First-principles data

PBEsol predicts that the Sc_{Sr} defect in cubic perovskite SrFeO3 (Pm-3m) (site fraction 1/7) (remark: doubtful: the result may have an error that comes from the set-up or the analysis) has an average distance from the impurity site to the 12 nearest atoms of 2.561 Å. PBEsol predicts that the Hf_{Ba} defect in Ba3W2O9 (R-3c) (site fraction 1/6) has an average distance from the impurity site to the 12 nearest atoms of 2.712 Å and a ΔV_atom/V_atom of -0.395 %. r2SCAN predicts that the Zn_{Co} defect in Fe5Co (P-3m1) (x_Zn = 25%) (remark: doubtful: the cells may be in different spin or electronic states, so their differences needn't come from the stated change) has an average distance from the impurity site to the 12 nearest atoms of 2.588 Å. r2SCAN predicts that Ag substituting for Hg in HgP2 (P63/mmc) (25% Ag) has an average distance from the impurity site to the 12 nearest atoms of 3.046 Å and a ΔV_atom/V_atom of -7.844 %. PBEsol gives the Sc_{La} defect in LaSb5O12 (R-3m) (site fraction 1/4) (remark: doubtful: the result may have an error that comes from the set-up or the analysis) an average distance from the impurity site to the 12 nearest atoms of 2.694 Å. r2SCAN gives the Sr_{Cs} defect in Cs2KNiF6 (Fm-3m) (site fraction 1/8) (remark: doubtful: the result may have an error that comes from the set-up or the analysis) an average distance from the impurity site to the 12 nearest atoms of 2.933 Å. r2SCAN predicts that the Ni_{Ag} defect in α′-Ag3In (Pm-3m) (x_Ni = 16.7%) has an average distance from the impurity site to the 12 nearest atoms of 2.906 Å and a ΔV_atom/V_atom of -5.468 %. r2SCAN predicts that Ta substituting for Pt (site 3 of 3) in Pt3Al (P4/mbm) (1 in 24) (remark: doubtful: a label or description may not fit the structure that was computed) has an average distance from the impurity site to the 12 nearest atoms of 2.795 Å. r2SCAN predicts that the Hf_{K} defect in KNbO3 (Pm) (site fraction 1/6) (remark: doubtful: the result may have an error that comes from the set-up or the analysis) has an average distance from the impurity site to the 12 nearest atoms of 2.646 Å. PBEsol gives the Sc_{Sr} defect in BaSrTiNbO6 (F-43m) (site fraction 1/4) (remark: doubtful: the result may have an error that comes from the set-up or the analysis) an average distance from the impurity site to the 12 nearest atoms of 2.767 Å. r2SCAN gives the Pt_{Cu} defect (site 2 of 6) in Cu15In4 (P4/mmm) (x_Pt = 6.67%) an average distance from the impurity site to the 12 nearest atoms of 2.734 Å and a ΔV_atom/V_atom of 1.413 %. r2SCAN gives the Na_{Fe} defect in L12 Fe3Pt (site fraction 1/24) an average distance from the impurity site to the 12 nearest atoms of 2.736 Å and a ΔV_atom/V_atom of 1.491 %.